Q: What does r²SCAN on HSE06 geometries give for Si at the Hf position complexed with Zr at the Hf position (Si(Hf)–Zr(Hf)) in ferroelectric orthorhombic hafnium(IV) oxide (charge -1, spin 1/2, about C1 symmetry, nucleus: O with 1 Si at 1.68 Å and 2 Hf at 2.17 to 2.22 Å, 1.68 Å from the atom with the most spin) (remark: the electron may be partly the host's own; in a test radical the isotropic part was over 25% off the all-electron value)?
A: The a_iso(¹⁷O) is -68.8 MHz and the anisotropic ¹⁷O hyperfine coupling constant b (A∥ = a + 2b) is -10.5 MHz.

Task: estimate the DD-PBE0 on HSE06 geometries result for C at the Al position complexed with Ga at the Al position (C(Al)–Ga(Al)) in α-aluminum(III) oxide (charge 0, spin 1/2, about C1 symmetry, nucleus: O with 1 C at 1.38 Å, 2 Al at 1.95 to 2.15 Å and 1 Ga at 2.23 Å, 1.38 Å from the atom with the most spin) (remark: this charge is never the stable one).
Answer: a_iso(¹⁷O) -15.1 MHz, anisotropic ¹⁷O hyperfine coupling constant b (A∥ = a + 2b) -13.7 MHz, ¹⁷O quadrupole coupling constant -9.15 MHz and net spin within the atom's Voronoi cell 0.067 electrons

Task: estimate the PBEsol on HSE06 geometries result for F at the O position complexed with Ga at the Zr position (F(O)–Ga(Zr)) in m-zirconium(IV) oxide (charge +1, spin 1/2, on the O site with 3 Zr at a mean 2.09 Å, about C1 symmetry, nucleus: O with 1 Ga at 1.90 Å and 2 Zr at 2.10 to 2.15 Å, 2.67 Å from the atom with the most spin) (remark: a lower, rearranged state exists).
Answer: a_iso(¹⁷O) -5.54 MHz, anisotropic ¹⁷O hyperfine coupling constant b (A∥ = a + 2b) -13.8 MHz, ¹⁷O quadrupole coupling constant -2.65 MHz and net spin within the atom's Voronoi cell 0.087 electrons